Relaxed structures from a DFT study of the gas-phase reaction Ru(C2H5)Cp(CO) + Si(NH2)(OSiH3)3 → RuH(NHSi(OSiH3)3)(C2H5)Cp(CO); second reactant: a molecular model of an amino group on oxide, surface modeled: silicon oxynitride

They can include metastable forms and fragments. Learned potentials proposed many of the starting structures.

A free molecule (8 C, 21 H, 1 N, 4 O, 1 Ru and 4 Si atoms, singlet), relaxed in ωB97X-D3(BJ):
39
pbc="F F F"
Ru 1.106 0.828 0.104
C 2.467 -0.406 1.236
H 1.9 -0.848 2.067
H 2.712 -1.225 0.544
C 3.736 0.258 1.755
H 4.33 -0.459 2.349
H 3.523 1.119 2.409
H 4.386 0.615 0.941
C 2.674 2.093 -0.773
H 3.464 2.553 -0.182
C 2.748 0.831 -1.455
H 3.591 0.141 -1.435
C 1.526 0.626 -2.143
H 1.236 -0.27 -2.689
C 0.681 1.743 -1.895
H -0.328 1.876 -2.279
C 1.394 2.662 -1.055
H 1.03 3.63 -0.712
C 0.889 1.497 1.809
O 0.766 1.932 2.862
H -0.42 1.166 0.3
N 0.167 -1.006 0.095
H 0.654 -1.778 0.518
Si -1.391 -1.23 -0.429
O -2.557 -0.49 0.486
Si -2.588 0.053 2.03
H -3.923 -0.238 2.609
H -1.539 -0.602 2.853
H -2.366 1.524 2.054
O -1.652 -0.599 -1.926
Si -2.915 0.288 -2.476
H -2.729 0.469 -3.939
H -2.925 1.635 -1.84
H -4.217 -0.379 -2.224
O -1.777 -2.823 -0.452
Si -3.109 -3.605 0.095
H -2.913 -5.059 -0.13
H -3.303 -3.362 1.55
H -4.326 -3.157 -0.631

The reactants' complex (8 C, 21 H, 1 N, 4 O, 1 Ru and 4 Si atoms, singlet), relaxed in ωB97X-D3(BJ):
39
pbc="F F F"
Ru -0.909 0.318 1.111
C -1.967 2.023 0.436
H -1.373 2.568 -0.324
H -2.09 2.739 1.266
C -3.344 1.702 -0.157
H -4.025 1.268 0.592
H -3.842 2.6 -0.565
H -3.29 0.97 -0.985
C -1.201 -1.812 1.786
H -0.858 -2.692 1.24
C -0.473 -1.125 2.784
H 0.528 -1.37 3.135
C -1.284 -0.03 3.255
H -1.018 0.674 4.041
C -2.534 -0.095 2.575
H -3.364 0.595 2.718
C -2.491 -1.174 1.65
H -3.304 -1.491 0.998
C 0.555 1.415 1.252
O 1.462 2.114 1.431
N -0.751 -0.061 -1.021
H -1.16 0.75 -1.477
H -1.354 -0.851 -1.228
Si 0.894 -0.319 -1.541
O 1.652 -1.428 -0.65
Si 2.477 -1.766 0.731
H 1.758 -2.832 1.468
H 3.813 -2.276 0.33
H 2.644 -0.571 1.586
O 0.837 -0.906 -3.059
Si 1.923 -1.775 -3.941
H 3.306 -1.353 -3.594
H 1.766 -3.223 -3.658
H 1.664 -1.515 -5.377
O 1.616 1.12 -1.523
Si 3.104 1.805 -1.347
H 3.885 1.053 -0.334
H 3.813 1.731 -2.651
H 2.936 3.219 -0.95
